With r2SCAN+rVV10, we obtain for La2YSb3 [Immm] (remark: metallic, and in good metals electrons carry most of the heat) a Pugh's ratio B/G of 1.70, a speed of longitudinal sound waves of 4.16 km s⁻¹, a shear-wave speed cs of 2.39 km s⁻¹, a Debye velocity of 2.66 km s⁻¹, a Debye temperature θD of 246 K and a minimum lattice contribution to the thermal conductivity of 0.48 W/m·K. With r²SCAN, we obtain for MnNiP [P21/m] a V/N of 12.0 A^3/atom. With r²SCAN, we obtain for Ti6TaSn [Amm2] a PDOS(EF) of titanium 3d orbitals per eV per atom of Ti of 1.06, a PDOS(EF) of tantalum 5d orbitals per eV per atom of Ta of 1.06, a PDOS(EF) of tin 5s orbitals per eV per atom of Sn of 0.013 and a PDOS(EF) of tin 5p orbitals per eV per atom of Sn of 0.25. Calculations on TaCu [P4/nmm] with r²SCAN yield a modulus of rigidity (G) of 39.4 GPa, a modulus of elasticity in tension of 110 GPa, a Poisson's ratio of 0.40, a mass density of 13.7 g cm⁻³, a bulk modulus (K) of 186 GPa and a universal anisotropy factor AU of 3.2. Calculations on SrMgI4 [P2/m] with r2SCAN+rVV10 yield an in-plane me* of 0.33 m_0, an electron DOS effective mass of 0.41 m_0, an effective conduction band density of states (300 K) of 6.6e+18 per cm³, an energy separation to the next conduction band of 0.73 eV, a hole eff. mass of 0.96 m_0 and an intralayer hole effective mass of 2.5 m_0. Calculations on Ti3N [R-3c] with r²SCAN yield an elastic tensor component C11 of 282 GPa, an elastic tensor component C12 of 109 GPa, an elastic tensor component C13 of 104 GPa, an elastic tensor component C33 of 302 GPa, an elastic tensor component C44 of 90.8 GPa and an elastic tensor component C14 of -21.9 GPa. With HSE06, we obtain for TlBiMnF6 [P-31c] a calculated electronic band gap of 4.72 eV. Calculations on RbNiPdF6 [C2] with r2SCAN+U yield an absolute value of eQV_zz/h at the nickel nucleus of 9.97 MHz and a position of the highest-frequency peak in the nickel NQR spectrum of 4.99 MHz.